Cu_1 on Ag(100) / DFT (PBEsol) (remark: the same calculation in r2SCAN+rVV10 missed its lab check on barriers) / Ea for hopping along the fast-diffusion direction: 0.743 eV / energy barrier for the exchange mechanism with a surface atom: 0.560 eV
lone S adatom on an octahedrally coordinated (1T) ZrS2 monolayer / HSE06//r²SCAN+rVV10 (remark: the same calculation in r2SCAN+rVV10 missed its lab check on barriers) / Ea for hopping along the fast-diffusion direction: 0.682 eV
a single Cl adatom on W(100) / r²SCAN+rVV10 (remark: this method missed its lab check on barriers; a lower route may have been missed; the slab's magnetism may be an artefact) / Ea for hopping along the fast-diffusion direction: 0.379 eV / hopping diffusion barrier E_hop along the next-easiest direction after the easiest: 0.410 eV
single Co atom adsorbed on a pseudomorphic Zn bilayer on Cu(111) / DFT (PBEsol) (remark: not checked against measurements; the added element's arrangement is assumed) / Ea for hopping along the fast-diffusion direction: 0.170 eV
single Co adatom on bare rutile TiO2(110) / rev-vdW-DF2 (remark: the same calculation in r2SCAN+rVV10 missed its lab check on barriers; the adatom is metastable, as it's lower once it enters or rearranges the surface; depends on the slab's thickness) / Ea for hopping along the fast-diffusion direction: 0.586 eV / hopping diffusion barrier E_hop along the next-easiest direction after the easiest: 0.961 eV
one Sb atom adsorbed on θ-TaN(0001) with NH occupying every site of the next N layer / r²SCAN+rVV10 (remark: this method missed its lab check on barriers; the program warned about an electronic state; the slab's magnetism may be an artefact; an idealized termination) / Ea for hopping along the fast-diffusion direction: 0.288 eV
single Cu adatom on Al(111) with 0.25 ML Ga substituted into the top layer / DFT (PBEsol) (remark: not checked against measurements; the adatom is metastable, as it's lower once it enters or rearranges the surface; the added element's arrangement is assumed) / Ea for hopping along the fast-diffusion direction: 0.091 eV / energy barrier for the exchange mechanism with a surface atom: 0.152 eV
lone Sn adatom on an octahedrally coordinated (1T) PtSe2 monolayer / r²SCAN+rVV10 (remark: this method missed its lab check on barriers; relaxed in another spin state, of nearly the same energy; may depend on the cell and k-mesh) / Ea for hopping along the fast-diffusion direction: 0.089 eV
a single Sn adatom on bare wurtzite ZnO(10-10) / DFT (PBEsol) (remark: the same calculation in r2SCAN+rVV10 missed its lab check on barriers; the adatom is metastable, as it's lower once it enters or rearranges the surface; assumes that the spin changes freely along the path) / Ea for hopping along the fast-diffusion direction: 0.221 eV / hopping diffusion barrier E_hop along the next-easiest direction after the easiest: 1.477 eV
a single Hf adatom on Fe(100) / RPBE (remark: the same calculation in r2SCAN+rVV10 missed its lab check on barriers; a lower route may have been missed) / Ea for hopping along the fast-diffusion direction: 0.436 eV
single Si adatom on Si(100)-(2×1), with one H on each dimer atom / rev-vdW-DF2 (remark: the same calculation in r2SCAN+rVV10 missed its lab check on barriers; a lower route may have been missed; the adatom is metastable, as it's lower once it enters or rearranges the surface; it may sink or react before it hops; it has partly or wholly broken a bond of the surface) / Ea for hopping along the fast-diffusion direction: 1.123 eV / hopping diffusion barrier E_hop along the next-easiest direction after the easiest: 1.161 eV
single Si adatom on 4H-SiC(0001), with one H on each top Si atom / r²SCAN+rVV10 (remark: this method missed its lab check on barriers; the adatom is metastable, as it's lower once it enters or rearranges the surface; it has partly or wholly broken a bond of the surface) / Ea for hopping along the fast-diffusion direction: 1.249 eV
Rh_1 on Pt(100) / RPBE (remark: the same calculation in r2SCAN+rVV10 missed its lab check on barriers; functionals disagree on its spin) / Ea for hopping along the fast-diffusion direction: 1.028 eV / energy barrier for the exchange mechanism with a surface atom: 0.387 eV
single W adatom on Ta(110) with 0.25 ML Ti substituted into the top layer / r²SCAN+rVV10 (remark: not checked against measurements; the slab's magnetism may be an artefact; the added element's arrangement is assumed) / Ea for hopping along the fast-diffusion direction: 0.862 eV
a single Pb adatom on bare InP(110) / DFT (PBEsol) (remark: the same calculation in r2SCAN+rVV10 missed its lab check on barriers) / Ea for hopping along the fast-diffusion direction: 0.470 eV / hopping diffusion barrier E_hop along the next-easiest direction after the easiest: 0.946 eV
P_1 on Mo(100) / RPBE (remark: the same calculation in r2SCAN+rVV10 missed its lab check on barriers) / Ea for hopping along the fast-diffusion direction: 1.658 eV
Ge_1 on Re(0001) / r²SCAN+rVV10 (remark: this method missed its lab check on barriers) / Ea for hopping along the fast-diffusion direction: 0.198 eV
a single W adatom on one layer of pseudomorphic Pt on Ir(111) / DFT (PBEsol) (remark: not checked against measurements; the added element's arrangement is assumed) / Ea for hopping along the fast-diffusion direction: 0.354 eV / energy barrier for the exchange mechanism with a surface atom: 1.002 eV
single Si adatom on 1L h-BN / DFT (PBEsol) (remark: the same calculation in r2SCAN+rVV10 missed its lab check on barriers) / Ea for hopping along the fast-diffusion direction: 0.573 eV
Cr_1 on Rh(100) / DFT (PBEsol) (remark: the same calculation in r2SCAN+rVV10 missed its lab check on barriers; functionals disagree on its spin) / Ea for hopping along the fast-diffusion direction: 0.765 eV / energy barrier for the exchange mechanism with a surface atom: 0.766 eV
a single W adatom on Os(0001) / r²SCAN+rVV10 (remark: this method missed its lab check on barriers) / Ea for hopping along the fast-diffusion direction: 0.707 eV
one Zr adatom on TiN(111) fully covered with NH at the bulk-continuation N sites / r²SCAN+rVV10 (remark: this method missed its lab check on barriers; the adatom is metastable, as it's lower once it enters or rearranges the surface; it has partly or wholly broken a bond of the surface; an idealized termination) / Ea for hopping along the fast-diffusion direction: 1.344 eV
a single Mo adatom on bare β-Si3N4(0001) / rev-vdW-DF2 (remark: the same calculation in r2SCAN+rVV10 missed its lab check on barriers; the surface is metastable, as it has a lower form) / Ea for hopping along the fast-diffusion direction: 2.776 eV
single Sb atom on pristine α-Al2O3(0001) / r²SCAN+rVV10 (remark: this method missed its lab check on barriers) / Ea for hopping along the fast-diffusion direction: 0.583 eV